Simulation summary

1. Ga segregant at the Al-terminated Mo(110)/α-Al2O3(0001) coincidence interface, site of lowest segregation energy, one solute atom per 0.77 nm², near-coincidence match of 11:4 surface cells, in-plane rotation 7.1°, misfit accommodated by straining Al2O3 2.4% and -3.9%: DFT (r2SCAN) (remark: an idealized interface, with no sites tried inside the Al2O3) distance from the Ga solute to the nearest O atom 1.91 Å, distance from the Ga solute to the nearest Mo atom 2.42 Å, distance from the Ga solute to the nearest Al atom 2.51 Å, Bader partial charge of the Ga impurity atom -0.15 e, atomic volume of the Ga solute (Voronoi) 14.0 Å³
2. Rh2Si (Pnma, No. 62), Co2Si structure with b < a < c, under uniaxial tensile stress in the [010] direction: DFT (r2SCAN) transverse strain perpendicular to the loading direction and to [100] at 1% tensile strain -0.2 %, transverse strain perpendicular to the loading direction and to [100] at 2.5% tensile strain -0.6 %, transverse strain perpendicular to the loading direction and to [100] at 5% tensile strain -1.3 %, transverse strain perpendicular to the loading direction and to [100] at 7.5% tensile strain -2.0 %, transverse strain perpendicular to the loading direction and to [100] at 10% tensile strain -2.8 %